Calculated properties

r2SCAN+U shifted to the HSE06 gap gives trigonal Ra3CaU2O9 (P-3m1, No. 164) a refractive index in the long-wavelength limit of 1.99, an optical dielectric constant of 3.97, a n(589 nm) of 2.03, a long-wavelength birefringence of 0.008, a birefringence Δn at 589 nm of 0.010 and an Abbe's number of 37. r2SCAN predicts that tetragonal Sr4InO5 (I4, No. 79) has a mean Bader effective charge QB of Sr of 1.54 e, a mean Bader effective charge QB of In of 1.13 e and a mean Bader effective charge QB of O of -1.46 e. r2SCAN predicts that triclinic La4Zr3O12 (P-1, No. 2) has a m*_DOS (electrons) of 2.9 m_0, an effective density of states in the conduction band at 300 K of 1.2e+20 per cm³, a gap to the next-higher conduction band of 0.13 eV, a hole effective mass of 5.5 m_0, a mh* (DOS) of 9.1 m_0 and a valence-band effective DOS at 300 K of 6.8e+20 per cm³. r2SCAN+rVV10 predicts that orthorhombic Cs3InSb2 (Ibam, No. 72) has a mean atomic volume of 46.0 A^3/atom. r2SCAN predicts that hexagonal Sc4SnBiN2 (P-6m2, No. 187) has a bandwidth of hyperbolic dispersion of 0.22 eV and an average interband contribution to Im(ε) in the 800–2500 nm range of 38. r2SCAN+rVV10 predicts that orthorhombic RbKS (Pnma, No. 62) has a modulus of rigidity (G) of 10.3 GPa, an E-modulus of 26.7 GPa, a Poisson coefficient of 0.29, a crystal density of 2.74 g/cc, an inverse volume compressibility of 21.2 GPa and a universal anisotropy factor AU of 0.22. r2SCAN predicts that orthorhombic Ca2Zn2Ge3 (Cmcm, No. 63) has a ΔEf of -0.47 eV/atom. r2SCAN+rVV10 gives C8H20F6N4O6PRh2 (P-1) a minimum H–O interatomic distance of 0.97 Å, a minimum N–H interatomic distance of 1.01 Å, a minimum H–C interatomic distance of 1.09 Å, a minimum C–O interatomic distance of 1.28 Å, a minimum P–F interatomic distance of 1.61 Å and a minimum N–Rh interatomic distance of 1.97 Å.